With r2SCAN meta-GGA, we obtain for Mn2Fe2Se5 (P-4) a volume of 26 Å^3/atom.
With r²SCANh, we obtain for Cs₂AgF₆ (I4/mmm, no. 139) a volume of 21 Å^3/atom.
Calculations on InOCl (indium oxychloride) (R3̄m, no. 166) with HSEsol yield a volume of 18 Å^3/atom.
With r2SCAN meta-GGA, we obtain for Ba₂SrNb₂O₈ (P2₁, no. 4) a volume of 17 Å^3/atom.